Computed values

Formula & Space group & Case & Theory & Remark & Result \\
\hline
SiO2 (amorphous, dried, strained exposed Si, 1.4 free OH/nm²) & - & reaction B2H6 → B2H5* + H* (in which further bonds part too, opening one of the surface's Si-O bonds), slab cell with a surface area of 1.45 nm² & ωB97M-V//r2SCAN+rVV10 & r2SCAN+rVV10 missed its lab check on barriers; one patch of a glass that a learned potential made; the slab has a lower form & activation energy from the adsorbed state 0.71 eV; ETS relative to the separated reactants 0.30 eV \\
gas-phase reaction WCl2(OiPr)4 → WCl2(OiPr)3 + OiPr & - & - & ωB97M-V//PBE0-D3(BJ) & not checked against measurements & reaction enthalpy for bond cleavage at 298 K 307.9 kJ mol⁻¹; Gibbs free energy change of the reaction at 298 K and 1 bar 246 kJ mol⁻¹; Gibbs free energy change of the reaction at 500 K and 1 bar 203 kJ mol⁻¹; Gibbs free energy change of the reaction at 700 K and 1 bar 159 kJ mol⁻¹ \\
a-InGaZnO4 with interstitial H & - & sample #7 (168 atoms), Fermi level at the CBM, relative to ½H2 & DD-PBE0 & a learned potential made the glass; the activation energy is too high, to judge by measurements & formation plus migration energy for long-range diffusion, from the lowest-energy site, charge state +1 0.57 eV \\
bare Mo(110) & - & MoO2Cl2 adsorbed on a full inhibitor layer of methanesulfonic acid (bound by MeSO3H → CH3SO3* + ½ H2; 5.9 per nm²), less one molecule per cell,, 1.54 nm² cell, gas at 10 Pa & transition-state theory on optB88-vdW//r2SCAN+rVV10 & not checked against measurements; the reference layer relaxed to a lower form; with estimated vibrations & log10 θ_mol,eq (fractional, non-reactive) at 400 °C -5.0 \\
Ni2TaAl & Fm-3m & single-crystalline, specularity parameter p = 0, average over crystal orientations & RPBE + a Boltzmann size-effect model & not checked against measurements; its bulk resistivity comes from a calculation that missed its lab check; the lattice has imaginary phonons at 295 K in one or more functionals & resistivity at 295 K for a film thickness of 5 nm 74.7 μΩ cm; resistivity at 295 K for a film thickness of 10 nm 68.0 μΩ cm; resistivity at 295 K for a film thickness of 20 nm 64.8 μΩ cm; resistivity at 295 K for a film thickness of 50 nm 63.1 μΩ cm \\
α-In2Se3-type In2S3 monolayer & - & relaxed from a polar start, fourfold metal below and sixfold above & LDA & not checked against measurements; another form is lower than the polar one & lattice parameter 3.825 Å; vertical distance between the topmost and bottommost atoms 6.32 Å; height of the middle anion above the metals' mean 0.390 Å; 2D polarization Pz (+z upward, normal to the layers) -13.56 pC/m; electrostatic potential offset of the upper vacuum from the lower vacuum -1.531 V \\
H-covered Si(110) surface, apart from the reacting sites & - & reaction SiH2CH3* → SiH* + CH4(g) (elimination from an adsorbed fragment; the group's CH3 leaves with one of its own H atoms) at two bonded surface atoms (Ge-SiH2CH3 and Ge-H), lateral cell area of 1.25 nm² & RPBE//r2SCAN+rVV10 & not checked against measurements & E_rxn to fully separated products 1.42 eV; pre-desorption reaction energy (to adsorbed products) 1.50 eV; energy of desorption of the gaseous product -0.07 eV \\
an O vacancy holding one H in amorphous In-Zn oxide (In:Zn = 1:2) & - & mean over sites & HSE & a learned potential made the glass; not checked against measurements; in r2SCAN it would probably ionise first at some sites & minimum one-step migration barrier of H from a metal cation to a lattice oxygen, giving OH, in the +1 charge state 1.30 eV; min. hopping barrier (single hop), H moving among metals, charge state +1 1.64 eV \\